Calculated properties

r2SCAN+rVV10 gives monoclinic HfO<sub>2</sub>, space group P21/c, doped with gadolinium (6.25% of cation sites) and containing 1.56% compensating oxygen vacancies (epitaxially strained to the (001) plane of the polar phase at +3% biaxial strain, in its own lowest-energy orientation, single Hf<sub>30</sub>Gd<sub>2</sub>O<sub>63</sub> SQS) (remark: not checked against measurements) a total energy relative to the ferroelectric orthorhombic (Pca2_1) film of -95.5 meV per formula unit.

ωB97M-V/SMD//B3LYP-D4 gives the wet chemical oxidation of the Si-Si bond in silicon (cluster model SiH(SiH<sub>3</sub>)<sub>2</sub>-SiH<sub>3</sub>) by aqueous HO<sub>2</sub>⁻ (2 additional explicit water molecules, 1 M etchant, stepwise oxidation, alternative to the lowest pathway found) (remark: this method missed its lab check) a Gibbs free energy barrier at 25 °C (largest rise from the reactants or any preceding minimum) of 59.5 kJ mol⁻¹.

binary-encounter-Bethe (BEB) theory on G0W0 levels//ωB97X-D3(BJ) predicts that gaseous InMe2(NEt2) (name: (diethylamido)dimethylindium) (remark: not checked against measurements) has a total ionization cross section at an incident electron energy of 50 eV of 24.8 Å², a total ionization cross section at an incident electron energy of 70 eV of 26.1 Å², a total ionization cross section at an incident electron energy of 100 eV of 25.3 Å², a total ionization cross section at an incident electron energy of 200 eV of 20.1 Å², a total ionization cross section at an incident electron energy of 500 eV of 11.9 Å² and a total ionization cross section at an incident electron energy of 1000 eV of 7.24 Å².

LAK ΔSCF on r2SCAN geometries predicts that an In atom (with a share of the trapped electrons; neighbours O at 2.09, 2.13, 2.15 and 2.62 Å; nearest metal In at 2.88 Å; 3.48 Å from the defect) at interstitial H (charge -1; as a hydroxyl; nearest metals Ga at 2.5 Å, In at 2.6 Å, In at 2.7 Å, In at 3.0 Å and In at 3.2 Å) in amorphous indium gallium zinc oxide with an atomic ratio of In:Ga:Zn = 2:3:1 (remark: not checked against measurements; a learned potential made the glass; it may ionize in a larger cell; metals trap two of the electrons, and in HSE06 such forms are almost never as stable as charge +1; without the cell's charged background, about 0.2 eV higher per unit of positive charge) has an In 3d chemical shift in binding energy, referenced to the average of all In sites in the defect-free film of -0.63 eV.

r2SCAN ΔSCF predicts that an O atom (of a hydroxyl; neighbours In at 2.32 Å (which has 6 O), In at 2.32 Å (5 O), In at 2.38 Å (5 O); H at 0.977 Å; 0.98 Å from the defect) at an O vacancy holding two H (charge +2; as one H on metal and a hydroxyl; the missing O was bonded to 4 In; nearest metals In at 2.1 Å, In at 2.1 Å, In at 2.4 Å, In at 2.6 Å and In at 3.5 Å) in non-crystalline In<sub>2</sub>O<sub>3</sub> (remark: a learned potential made the glass; without the cell's charged background, about 0.2 eV higher per unit of positive charge) has an O 1s chemical shift in binding energy, referenced to the average of all O sites in the defect-free film of 2.28 eV.

binary-encounter-Bethe (BEB) theory on Hartree-Fock orbitals with an ωB97M-V threshold gives gaseous SnMe3(OAc) (name: (acetato)trimethyltin) (remark: this method missed its lab check) a maximum total electron ionization cross section σ<sub>max</sub> of 19.3 Å².

r2SCAN+rVV10 predicts that polar orthorhombic (Pca21) Hf<sub>0.5</sub>Zr<sub>0.5</sub>O<sub>2</sub> with Y on 12.5% of the cation sites and compensating vacancies on 3.12% of the O sites ((001) film, 0% biaxial strain, Hf<sub>14</sub>Zr<sub>14</sub>Y<sub>4</sub>O<sub>62</sub> SQS cell, homogeneous polarization switching via Pbcm with O crossing the cation planes) (remark: not checked against measurements) has a barrier height for polarization switching of 169.2 meV per formula unit, an E<sub>reversed</sub> − E<sub>initial</sub> (dopants fixed in place) of 22.6 meV per formula unit and a switched charge density along c divided by two (P<sub>s</sub>) of 70.4 μC cm⁻².

r2SCAN+rVV10//rev-vdW-DF2 predicts that formation of cyclo[C(O)CH<sub>2</sub>CH<sub>2</sub>CHCHCH<sub>2</sub>CH<sub>2</sub>CH]* and H* from cyclo[CH(O)CH<sub>2</sub>CH<sub>2</sub>CHCHCH<sub>2</sub>CH<sub>2</sub>CH]* on the Pt(111) facet (remark: the same calculation in rev-vdW-DF2 missed its lab check; the barrier may be far too high, as the top wasn't joined to the reactant; no saddle, as the path falls straight to the products) has an energy of the highest point on the proposed path relative to the adsorbed reactant of 0.25 eV.

r2SCAN gives a Cu<sub>Ga</sub>-Si<sub>Ga</sub> pair in zinc-blende GaAs [F-43m] (charge -1, Cs symmetry, local vibrational mode: the 2nd highest of 3) a harmonic wavenumber ν̃ of 363 cm⁻¹, a harmonic wavenumber for a supercell of 64 lattice sites with single-k-point sampling of 364 cm⁻¹ and a wavenumber ν̃ in the harmonic approximation (Si-30 replacing Si-28 on the defect's Si site) of 353 cm⁻¹.

r2SCAN+rVV10 + transition-state theory with a kT/h prefactor predicts that the •Si≡Si3 defect near the Al<sub>2</sub>O<sub>3</sub>/Si(001) interface (0.5 Å into the Si from interface 2, the lower (001) face of Si against Al2O3, total charge 0, reaction: among the atoms of Si-Cl + H2O, a step that breaks Si-Cl, Al-O and O-H and forms Si-O, Al-Cl and O-H) (remark: one path at one site in one model; a more direct path may be much lower; not checked against measurements) has a log10(k<sub>f</sub>/s⁻¹) with zero-point energy correction at 125 °C of 7.2 and a log10(k<sub>f</sub>/s⁻¹) with zero-point energy correction at 400 °C of 9.7.

DD-r2SCAN gives a P<sub>N</sub>-V<sub>N</sub> pair in wurtzite GaN [P6<sub>3</sub>mc] (μ<sub>tot</sub>(q = +2) = 1 μB, μ<sub>tot</sub>(q = +1) = 0 μB) (remark: one charge is never the lowest (negative U); such values missed their lab check) an emission FWHM at 0 K for electron capture in charge state +2 of 0.41 eV.

LAK on r2SCAN geometries predicts that a Zn atom (bonded to 4 O; 3.90 Å from the defect) at an O vacancy (charge +2; the missing O was bonded to 2 Ga and 1 Zn; nearest metals Zn at 1.5 Å, Ga at 2.1 Å, Ga at 2.9 Å, Zn at 3.1 Å and Ga at 3.3 Å) in amorphous gallium zinc oxide with an atomic Ga:Zn ratio of 1:1 (remark: such values missed their lab check; a learned potential made the glass; includes a lasting rearrangement of the glass) has an electric quadrupole interaction constant C_Q(⁶⁷Zn) of 37.1 MHz.

RPBE-D3//r2SCAN+rVV10 predicts that Zr(NMe2)4 adsorbed on hydroxylated β-Ga2O3(010), with 5.8 terminal OH and 5.8 bridging OH per nm² (coverage 0.73 per nm², reacted: ZrC8H26N4 (with H2 from the surface, on O)) (remark: not checked against measurements; other products may be lower) has an adsorption energy with surface reaction, referenced to the gas-phase molecule (exothermic negative) of -3.10 eV.

HSE06 predicts that C on O's site next to La on Hf's site in HfO2 [Pca21] (in its lowest form at each charge) (remark: not checked against measurements) has a relaxation volume in charge state +1 with the Fermi level at the valence band maximum of 17.1 Å3, a relaxation volume in charge state +1 with the Fermi level at the conduction band minimum of 18.5 Å3, a slope of defect formation energy vs. (001) biaxial tensile strain, charge state +1, Fermi level at VBM of -426 meV/% and a ∂E<sub>form</sub>/∂ε for [100] uniaxial loading with free lateral relaxation, tensile strain positive, charge +1, Fermi energy at the VBM of -268 meV/%.

optB88-vdW//rev-vdW-DF2 predicts that chd adsorbed on Ru(0001) precovered with 3.1 Me-amd per nm² (1.59 nm² cell, Me-amd: N,N'-dimethylacetamidinate, chd: 1,3-cyclohexadiene) (remark: the same calculation in rev-vdW-DF2 missed its lab check on clean surfaces; the clean surface's cell may differ in width; it binds differently on the clean surface) has a coverage-induced change in adsorption energy from the clean surface (positive if weaker) of 1.69 eV.

r2SCAN + Kubo-Greenwood on PBEsol geometries predicts that randomly placed Co atoms on Cu sites in Cu [Fm-3m] (2.9 per 100 lattice sites, begun with parallel moments, atoms at rest, averaged over directions) (remark: over 15% unsure, as the sampled cells differ; functionals differ widely on it; a cell was relaxed with other moments than it ended with; this functional tends to overestimate metals' moments) has a spin-resolved residual resistivity for spin aligned with the starting magnetization of 0.36 μΩ·cm and a spin-down residual resistivity (spin antiparallel to the initial moments) of 22 μΩ·cm.

harmonic transition-state theory on RPBE//rev-vdW-DF2 predicts that the reaction SiH3CH3* → CH3* + SiH3* on Ni/Si-terminated NiSi(111) precovered with 1.9 dmap per nm² (1.54 nm² cell, dmap: 1-dimethylamino-2-propoxide) (remark: the layer has a lower arrangement that the search missed; a lower path, on which other bonds change too, may exist) has a log10 of the reverse reaction rate per site in s⁻¹ at unit coverages and 300 °C of -19.4 and a log₁₀ of the reaction probability per gas-surface collision at 300 °C, without blocking by the layer of -28.6.

r2SCAN+rVV10 predicts that the band of the Si-O stretch of OH bonded to Hf and Si (one mode per cell) at the reacting site after the step Ge-O-H* + HfCl4 → Ge-O-HfCl3* + HCl (earlier: GeCl4 binds at O-H and loses Cl as HCl, then H2O replaces the grafted group's Cl with OH, releasing HCl (three times)) on α-cristobalite SiO<sub>2</sub>(101) slab bearing 4.9 single silanols (≡Si-OH) per square nanometer of surface (1.6 nm² supercell) (remark: the product may have lower forms) has an average length of the bonds undergoing the stretching vibration of 1.694 angstrom and a longitudinal Cartesian force constant between the bonded atoms of 16.2 eV/Å².

DD-r2SCAN predicts that the Fe<sub>Zr</sub> defect in monoclinic ZrO<sub>2</sub> [P2<sub>1</sub>/c] (μ<sub>tot</sub>(q = +1) = 5 μB, μ<sub>tot</sub>(q = 0) = 4 μB) (remark: the spin is unsure; a lower electronic state was found; such values missed their lab check) has a vertical PL energy, conduction band electron captured by the defect at q = +1 of 3.47 eV.

LAK on r2SCAN geometries gives an O atom (bonded to 3 Ga; 2.19 Å from the defect) at an O vacancy with one H 2.9 Å away (charge -1; as H on metal; the missing O was bonded to 3 Ga; the metals nearest to the vacant site are Ga at 1.6 Å, Ga at 1.6 Å, Ga at 2.1 Å, Ga at 3.4 Å and Ga at 3.4 Å) in amorphous gallium zinc oxide with an atomic Ga:Zn ratio of 5:1 (remark: such values missed their lab check; a learned potential made the glass; metals trap two of the electrons) a C_Q(¹⁷O) of 4.90 MHz.

optB88-vdW//rev-vdW-DF2 predicts that the surface reaction of adsorbed Zr(CH<sub>3</sub>)F<sub>3</sub> with adsorbed H, giving adsorbed ZrF<sub>3</sub> and CH<sub>4</sub>, on the Al-terminated (110) face of D0₂₃-type ZrAl<sub>3</sub> (remark: the same calculation in rev-vdW-DF2 missed its lab check; the saddle is only one stage's, and another may be higher; DFT didn't follow the whole path) has an activation barrier with respect to the separately adsorbed reactants of 0.91 eV.

r2SCAN gives an oxygen vacancy close to the interface between nitrided SiO<sub>2</sub> and Si(001) (4.0 Å into the amorphous SiO<sub>2</sub> from interface 1, site bonded to 2 Si, E<sub>F</sub> at the VBM of Si, vs. O<sub>2</sub> molecules) (remark: one site in one model; not checked against measurements) a formation energy of the +2 charge state of 7.85 eV, a formation energy of the +1 charge state of 7.60 eV and a formation energy of the 0 charge state of 5.67 eV.

LDA on r2SCAN+rVV10 geometries gives a shorted metal/AlN/metal structure ((0001)-oriented wurtzite film, Ru(0001) electrodes) (8 cation planes thick, hcp Ru strained to fit the film, abrupt single-domain model, with 1/3 H added for each outermost cation at its top interface, polarized away from the top interface) (remark: not checked against measurements; includes any change in the interface's reconstruction) a hydrogenation energy of the interface relative to the stoichiometric one, referenced to H<sub>2</sub> at 0 K, uncorrected of 0.03 eV per H added.

PBEsol predicts that the band of the rock of CH3 bonded to Ga (the lower in wavenumber of 2 such; one mode per cell) at the reacting site after the step GaMe3 → GaMe2* + Me* on pristine Mo(110) (1.1 nm² supercell) (remark: not checked against measurements; the product may have lower forms) has an I<sub>IR</sub> per cell (E ⊥ surface) of 0.2 km/mol.

RPBE on r2SCAN geometries gives substitutional V on the Ta site in amorphous TaB<sub>2</sub> (averaged over sites) (remark: not checked against measurements; a learned potential made the glass) an E<sub>sub</sub> (vs. bulk V and bulk Ta) of 0.00 eV.

PBEsol ΔSCF on r2SCAN geometries gives a Li<sub>Zn</sub>-Li<sub>i</sub> pair in wurtzite ZnO [P6<sub>3</sub>mc] (charge 0, atom: Li with 4 O at 1.82 to 2.04 Å, 1 Li at 2.07 Å and 3 Zn at 2.45 to 2.54 Å, part of the defect) (remark: such values missed their lab check, which had only other elements) a Li 1s XPS chemical shift vs. Li on the Zn site (q = -1) of 1.07 eV.

transition-state theory with Eckart tunneling on r2SCAN-D4//ωB97X-D3(BJ) gives Si(OCH<sub>3</sub>)<sub>3</sub>(OH) + H<sub>2</sub>O → Si(OCH<sub>3</sub>)<sub>2</sub>(OH)<sub>2</sub> + CH<sub>3</sub>OH (gas-phase protonolysis) (remark: the same calculation in ωB97M-V missed its lab check on rates) a log₁₀ of the rate coefficient in cm³ molecule⁻¹ s⁻¹ at 100 °C in the high-pressure limit of -25.4, a log₁₀ of the rate coefficient in cm³ molecule⁻¹ s⁻¹ at 200 °C in the high-pressure limit of -23.2, a log₁₀ of the rate coefficient in cm³ molecule⁻¹ s⁻¹ at 300 °C in the high-pressure limit of -21.6 and a log₁₀ of the rate coefficient in cm³ molecule⁻¹ s⁻¹ at 400 °C in the high-pressure limit of -20.6.

ωB97M-V/SMD//B3LYP-D4 gives the fourth transition state in the aqueous cleavage of the Si-Si bond of SiF3-Si(GeH3)3 (a cluster model of SiGe) by OH⁻ (3 further explicit waters, etchant at 1 mol/L, associative path; at this point: H transfer) an intrinsic atomic orbital partial charge on the central silicon atom of 2.02 e and an IAO charge on the leaving Si of -0.24 e.

r2SCAN+rVV10 on rescaled r2SCAN geometries gives P bound to the Al vacancy in PtAl<sub>2</sub> [Fm-3m] (P adjacent to 4 Pt and 6 Al) (remark: not checked against measurements; the lowest interstitial has a host atom off its site, which may take a high barrier to reach; in the undisturbed crystal it would dissolve less, bind to vacancies much more strongly and perhaps move faster) an interstitial P–vacancy binding energy without zero-point correction (positive = attractive) of 1.61 eV and a trapping energy of interstitial phosphorus at the vacancy (positive if trapping is favourable, including r2SCAN zero-point energy) of 1.60 eV.

PBE0-D3(BJ) on r2SCAN+rVV10 geometries gives one Kr atom in glassy InGaZnO<sub>4</sub> (remark: not checked against measurements; a learned potential made the glass; in some cells a lower path may be missing, or the gas only turns or shifts at the saddle, or one of the path's saddles is unconfirmed, so the barrier may be too low, or the energy may include a settling of the glass) a median diffusion activation energy E<sub>D</sub> (5 cells, maximum along the most favourable pathway through the glass, measured from the most stable site) of 2.85 eV.

RPBE predicts that a single Al adatom at an A step (with a square microfacet) of Ti(0001) has a relative energy of the lower-edge step site (terrace = 0) of -0.573 eV.

PBEsol ΔSCF on r2SCAN+rVV10 geometries predicts that a C atom (in a molecule with no bond to the surface; bonded to 2 C and Si) of intact adsorbed SiPh(OMe)3 on hydroxylated α-Al2O3(0001), with 15.3 bridging OH per nm² (coverage 0.73 per nm²) (remark: not checked against measurements) has a core-level C 1s binding-energy shift (relative to C bonded to 2 C and Si in gaseous SiPh(OMe)3) of -0.35 eV.